Calculations on a single Hf adatom at a type-A step edge (square microfacet) of Ag(111) with transition-state theory on RPBE with r2SCAN+rVV10's prefactor (remark: the same calculation in r2SCAN+rVV10 missed its lab check on barriers; the adatom is metastable, as it's lower once it enters or rearranges the surface) yield a rate per path of descending the step by a hop (25 °C) of 0.077 s⁻¹, a rate per path of descending the step by a hop (100 °C) of 38 s⁻¹, a rate per path of descending the step by a hop (250 °C) of 45000 s⁻¹ and a rate per path of descending the step by a hop (400 °C) of 2.2e+06 s⁻¹.